Simulation summary

hexagonal ordered HfSb0.25As0.5P0.25 (P-6m2), (11-20) face, 9.4 Å thick layer by PBEsol => density of electronic states g(E) within roughly 0.2 eV on either side of the Fermi level 0.545 states/eV per atom
Sr2GeN2 (Cmce), (110) surface, 4.8 Å film by PBEsol => calculated direct band gap 0.974 eV
tetragonal ordered Ga0.5Al0.5N (P4/nmm), neutral Al vacancy, 32 atoms per supercell by SCAN+rVV10 => total magnetic moment per cell 2.985 μB, highest spin moment of any atom 0.438 μB
CaMg2PBi (P3m1) by HSE06 => lattice parameter along the a axis 4.489 angstrom, length of lattice vector c 7.339 angstrom, crystal density 4.261 g/cm^3, mean NN distance 2.765 angstrom, minimum interatomic distance 2.606 angstrom
trigonal ordered PbSn2Se2.5Te0.5 (P3m1), In on the Sn site (site 2 of 4), 1/12 substitution by LDA (remark: doubtful: it includes the strain energy of another functional's geometry) => substitutional energy -0.02 eV
tetragonal SrMoNiP2 (I-4m2), neutral Ni self-interstitial, 25-site supercell, all Δμ = 0 relative to the elemental phases by MACE-MPA-0 (machine-learned potential) => energy of formation 0.48 eV
tetragonal TaMoN (P4/nmm), Li on the Mo site, 6.25% Li doping by r2SCAN+SOC => density of electronic states g(E) within roughly 0.4 eV on either side of the Fermi level 0.291 states/eV per atom
Tl2HSBr, (100)-oriented film, ~12 Å thick, indexed on the ordered crystal's axes, outermost Tl replaced by K by PBEsol => electron affinity 2.68 eV
V2W6CN7 (P3m1), S substituting for N (site 3 of 7), 14.3% S by HSE06 => density of electronic states g(E) within roughly 0.4 eV on either side of the Fermi level 0.335 states/eV per atom
orthorhombic PtPd4Cu3 (Pmma), neutral antisite Pd on the Pt sublattice, 32 atoms per supercell by r2SCAN+SOC => density of electronic states g(E) within roughly 0.4 eV on either side of the Fermi level 0.848 states/eV per atom
trigonal Ba3Ti2MnO9 (P-3m1), neutral interstitial Li atom, 45 atoms per supercell by HSE06 => calculated energy gap between occupied and unoccupied states 2.551 eV, total magnetic moment per cell 10 μB, highest spin moment of any atom 3.435 μB
Hf4GeC2P (P-6m2), Si substituting for C, 1 in 8 by PET-OMat-S (machine-learned potential) => substitutional energy 2.52 eV